Crystal	Space group	Theory	Volume [Å³/atom]
hexagonal BiNa3	P63/mmc	r2SCAN+rVV10	30.3
orthorhombic La5ScZn6	Immm	r²SCAN	24.9
monoclinic AgLiPu2Se4	P2/m	r²SCAN	24.7
monoclinic AlPt2Si	P21/m	r²SCAN	16.1
monoclinic C20H14F2N2	P21/c	r2SCAN+rVV10	9.7
orthorhombic Mo5Rh6W	Cmmm	r²SCAN	14.5
orthorhombic CsHTe	Amm2	r2SCAN+rVV10	34.8
orthorhombic CuP8Ti11	Pbam	r²SCAN	14.9